1. Hg2 S1 Te2 Zn1 (I-4m2, No. 119): PBEsol average volume per atom 29.1 Å^3/atom
2. AgGa4Al3 (C2/m): SevenNet-0 (machine-learned potential) (remark: doubtful: it relaxed to a cell whose proportions differ from the given one's by over 8%) average volume per atom 18.3 Å^3/atom
3. scandium indium aluminum nitride ScIn3AlN5 (Imm2, No. 44): PBEsol average volume per atom 14.1 Å^3/atom
4. Ni2SnSb (Pbcm): r²SCAN average volume per atom 17.0 Å^3/atom
5. magnesium zinc oxide MgZnO2 (Pmmn, No. 59): mBEEF average volume per atom 9.6 Å^3/atom
6. Ca2 O6 Si1 Sn1 (C2/m, No. 12): r²SCAN+D3(BJ)-ATM average volume per atom 10.7 Å^3/atom
7. intermetallic CoNi4Cu3 (P3m1, No. 156): EAM (force field) average volume per atom 11.4 Å^3/atom
8. lutetium aluminum gallium carbide Lu4AlGa3C4 (Cm, No. 8): PBEsol average volume per atom 14.7 Å^3/atom
9. Br1 Cl5 Mn1 Tl2 (I4mm, No. 107): LDA average volume per atom 23.0 Å^3/atom
10. intermetallic FeRh3Al2 (P4/mmm, No. 123): MACE-MPA-0 (machine-learned potential) average volume per atom 13.6 Å^3/atom
11. Cl5 Fr2 O1 Ta1 (I4mm, No. 107): r²SCAN average volume per atom 31.9 Å^3/atom
12. Ge1 Mg2 N4 Sn1 (Pc, No. 7): PET-OMAD-S (machine-learned potential) average volume per atom 12.8 Å^3/atom